- hexagonal aluminum nitride (P6₃mc), (10-10) cleavage with As replacing N atoms at the fracture plane, wurtzite, 1.62 As atoms/nm² (1 per 4 primitive surface cells), charge-neutral supercell, cleaved across an interlayer spacing of 1.79 Å, both faces terminated by Al and N: PBEsol on rescaled r2SCAN geometries (remark: not checked against measurements; may depend on the slab's thickness) change in relaxed work of separation per As atom (bulk-to-surface segregation energy, negative if embrittling) -3.71 eV, relative change in relaxed work of separation with respect to the pure crystal -20.4 %, energy per unit cross-sectional area to cleave into two relaxed surfaces 3.73 J/m2